Simulation summary

Task: estimate the r2SCAN+rVV10 result for a loss peak (mostly the O-H stretch of OH bonded to Si) in the infrared difference spectrum (after less before, reacting groups only, field normal to the surface, 20 cm-1 line width) of the step (O)2Hf(NEtMe)2* + H2O → (O)2Hf(NEtMe)(OH)* + HNEtMe (earlier: Hf(NEtMe)4 binds at O-H and loses NEtMe as HNEtMe, then the grafted group loses NEtMe as HNEtMe to another O-H) on SiO$_2$ (amorphous, surface OH: 4.1 nm⁻²) (computational cell 1.5 nm² in area) (remark: not checked against measurements; one small patch, and a learned potential made the glass; the product may have lower forms).
Answer: infrared intensity lost (per cell, as that of one line of the same height) 30 km/mol